aluminum monoxycarbide (I-42d, No. 122), F_O, 1 out of 8 by SevenNet-0 (machine-learned potential) -> ΔE_sub 1.26 eV
Na1 O2 Rb5 Te1 (P4/mmm, No. 123) by HSE06 hybrid DFT -> computed max. energy gap near E_F 1.621 eV, computed ε(lowest unoccupied) − ε(highest occupied) 1.621 eV
As1 Ga5 In1 Sb5 (P3m1, No. 156), Se_Sb (site 1 of 5), 1 out of 20 by HSE06 hybrid DFT (remark: doubtful: it includes the strain energy of another functional's geometry) -> ΔE_sub 0.01 eV
SnGe11 (R3), neutral Sn vacancy, 48-atom cell by r²SCAN+SOC -> DOS near E_F (about ±0.4 eV) 0.158 states/eV per atom
Fe1 Nb5 (Cmmm, No. 65) by MACE-MPA-0 (machine-learned potential) -> incompressibility 193 GPa
Ba2NiB2O6 (C2/m), (010) surface, 7.9 Å film by r2SCAN meta-GGA -> highest spin moment of any atom 1.723 μB
Al1 Ba1 Ga3(100) surface (I4mm, No. 107), 13.6 Å thick film by HSE06 hybrid DFT -> E_vac − E_F 3.49 eV
In8 N5 P3 (Pm, No. 6), H_i^0, 32-atom supercell, elemental reference states by DFT (PBEsol) -> formation energy 0.25 eV
Cs2 F6 Rh1 (P-3m1, No. 164) by DFT (PBEsol) -> formation energy per atom -2.24 eV per atom
F1 In1 Se1 (C2/m, No. 12) by HSE06+D3 -> mean atomic volume 22.1 Å³ per atom
Al2 Ga1 Ir2 Pd1 Ta3 (Amm2, No. 38) by r2SCAN meta-GGA -> formation energy per atom -0.61 eV per atom
In3 La5(101) surface (I4/mcm, No. 140), 13.8 Å thick film by SOGGA (remark: doubtful: it includes the strain energy of another functional's geometry) -> γ_surf 0.91 J/m^2